{"formula": "In-Ga-Zn oxide (amorphous, 4:2:3 metal atomic ratio)", "case": "O atom (bonded to 1 In and 2 Ga; 2.47 Å from the defect) at interstitial H (charge -1; as H on metal; nearest metals In at 1.9 Å, Ga at 2.0 Å, Ga at 2.1 Å, Ga at 2.8 Å and Zn at 3.4 Å)", "xc": "r2SCAN", "remark": "such values missed their lab check; a learned potential made the glass; usually not the lowest form at this charge", "¹⁷O quadrupolar coupling constant C_Q [MHz]": 5.51, "asymmetry η_Q of the quadrupole coupling tensor": 0.16}
{"formula": "In-Ga-Zn oxide (amorphous, 5:1:3 metal atomic ratio)", "case": "O atom (bonded to 2 In and 2 Zn; 3.86 Å from the defect) at interstitial H (charge +1; as a hydroxyl; nearest metals Zn at 2.4 Å, In at 2.5 Å, In at 2.8 Å, In at 3.0 Å and In at 3.1 Å)", "xc": "r2SCAN", "remark": "such values missed their lab check; a learned potential made the glass", "¹⁷O quadrupolar coupling constant C_Q [MHz]": -1.28, "asymmetry η_Q of the quadrupole coupling tensor": 0.77}
{"formula": "amorphous InGaZnO4 of low density (4.75 g/cm³)", "case": "O atom (bonded to 2 In and 1 Ga; to 3 In and 1 Ga without the defect; 3.24 Å from the defect) at an O vacancy holding one H (charge -1; as H on metal; the missing O was bonded to 2 In, 1 Ga and 1 Zn; nearest metals Zn at 2.1 Å, Ga at 2.2 Å, In at 2.6 Å, Ga at 3.2 Å and In at 3.2 Å)", "xc": "HSE06 on r2SCAN geometries", "remark": "such values missed their lab check; a learned potential made the glass; it may ionize in a larger cell; metals trap two of the electrons, and in HSE06 such forms are almost never as stable as charge +1; includes a lasting rearrangement of the glass", "¹⁷O quadrupolar coupling constant C_Q [MHz]": 2.32}
{"formula": "In-Ga-Zn oxide (amorphous, 1:3:2 metal atomic ratio)", "case": "O atom (bonded to 1 Ga and 3 Zn; to 1 Ga and 2 Zn without the defect; 3.77 Å from the defect) at an O vacancy (charge 0; the missing O was bonded to 1 Ga and 3 Zn; nearest metals Zn at 1.4 Å, Ga at 1.6 Å, Zn at 2.0 Å, Zn at 2.0 Å and Ga at 3.1 Å)", "xc": "r2SCAN", "remark": "such values missed their lab check; a learned potential made the glass", "¹⁷O quadrupolar coupling constant C_Q [MHz]": -3.97, "asymmetry η_Q of the quadrupole coupling tensor": 0.85}
{"formula": "In-Ga-Zn oxide (amorphous, 1:3:6 metal atomic ratio)", "case": "O atom (bonded to 3 Zn at 1.87 to 1.92 Å), pristine structure from quench run 1", "xc": "r2SCAN with semicore states", "remark": "such values missed their lab check; a learned potential made the glass; the sign means little, as η is near 1", "¹⁷O quadrupolar coupling constant C_Q [MHz]": 2.75}
{"formula": "amorphous In-Ga-Zn oxide (In:Ga:Zn = 2:1:1)", "case": "O atom (bonded to 3 In and 1 Ga; 2.95 Å from the defect) at an O vacancy holding two H (charge +2; as one H on metal and a hydroxyl; the missing O was bonded to 4 In; nearest metals In at 2.0 Å, In at 2.3 Å, In at 2.4 Å, In at 2.7 Å and In at 3.6 Å)", "xc": "HSE06 on r2SCAN geometries", "remark": "such values missed their lab check; a learned potential made the glass", "¹⁷O quadrupolar coupling constant C_Q [MHz]": 2.89}
{"formula": "amorphous In-Ga oxide (In:Ga = 3:1)", "case": "O atom (bonded to 4 In at 2.09 to 2.46 Å), defect-free, quenched sample 2", "xc": "r2SCAN", "remark": "such values missed their lab check; a learned potential made the glass", "¹⁷O quadrupolar coupling constant C_Q [MHz]": 1.33, "asymmetry η_Q of the quadrupole coupling tensor": 0.66}
{"formula": "In-Ga-Zn oxide (amorphous, 1:2:1 metal atomic ratio)", "case": "O atom (bonded to 1 In and 2 Ga; 3.59 Å from the defect) at an O vacancy holding one H (charge +1; as H on metal; the missing O was bonded to 1 Ga and 3 Zn; nearest metals Zn at 1.7 Å, Zn at 1.9 Å, Zn at 2.1 Å, Ga at 2.7 Å and In at 3.5 Å)", "xc": "LAK on r2SCAN geometries", "remark": "such values missed their lab check; a learned potential made the glass", "¹⁷O quadrupolar coupling constant C_Q [MHz]": 5.00}
{"formula": "In2O3 in the amorphous phase", "case": "O atom (bonded to 4 In; 3.57 Å from the defect) at an O vacancy holding one H (charge +1; as H on metal; the missing O was bonded to 4 In; nearest metals In at 2.2 Å, In at 2.2 Å, In at 2.4 Å, In at 2.6 Å and In at 3.6 Å)", "xc": "HSE06 on r2SCAN geometries", "remark": "such values missed their lab check; a learned potential made the glass; includes a lasting rearrangement of the glass", "¹⁷O quadrupolar coupling constant C_Q [MHz]": -2.90}
{"formula": "gallium zinc oxide (amorphous, 2 Ga per 1 Zn)", "case": "O atom (bonded to 2 Ga and 1 Zn at 1.80 to 2.02 Å), pristine structure from quench run 1", "xc": "r2SCAN with semicore states", "remark": "such values missed their lab check; a learned potential made the glass", "¹⁷O quadrupolar coupling constant C_Q [MHz]": 4.92}
{"formula": "amorphous In-Ga-Zn oxide (In:Ga:Zn = 5:1:6)", "case": "O atom (bonded to 1 In and 3 Zn; 3.76 Å from the defect) at interstitial H (charge -1; as a hydroxyl; nearest metals Zn at 2.3 Å, In at 2.6 Å, In at 2.8 Å, Zn at 2.9 Å and In at 2.9 Å)", "xc": "HSE06 on r2SCAN geometries", "remark": "such values missed their lab check; a learned potential made the glass; it may ionize in a larger cell; metals trap two of the electrons, and in HSE06 such forms are almost never as stable as charge +1", "¹⁷O quadrupolar coupling constant C_Q [MHz]": 1.71}
{"formula": "indium gallium oxide (amorphous, 1 In per 2 Ga)", "case": "O atom (bonded to 3 Ga; 2.31 Å from the defect) at an O vacancy holding one H (charge -1; as H on metal; the missing O was bonded to 4 Ga; nearest metals Ga at 1.7 Å, Ga at 2.0 Å, Ga at 2.2 Å, Ga at 2.2 Å and Ga at 3.3 Å)", "xc": "LAK on r2SCAN geometries", "remark": "such values missed their lab check; a learned potential made the glass; it may ionize in a larger cell; metals trap two of the electrons, and in HSE06 such forms are almost never as stable as charge +1", "¹⁷O quadrupolar coupling constant C_Q [MHz]": 4.59}